crystal, symmetry, system, functional, remark, result
chalcopyrite silver thiogallate, I-42d, "phosphorus on the silver site, 1 out of 10", r2SCAN, -, lattice constant c 10.22 Å; mean distance from the doped site to its 4 nearest neighbours 2.516 Å; change in volume per atom 0.208 %
LaAg5F8, I-4m2, "mercury on the silver site (site 2 of 2), 20% Hg doping", r2SCAN, -, lattice constant c 8.569 Å; mean distance from the doped site to its 4 nearest neighbours 2.547 Å; change in volume per atom 0.147 %
NiSi, Pmmn, "Zn substituting for Si, 1 in 16", r2SCAN, -, lattice constant c 4.691 Å; mean distance from the doped site to its 10 nearest neighbours 2.516 Å; change in volume per atom 0.532 %
Sc3GaCN, P-3m1, "germanium on the gallium site, 1 out of 6", r2SCAN, "doubtful: the k-mesh, or the interpolation on it, may be too coarse", lattice constant c 19.72 Å; change in volume per atom -0.263 %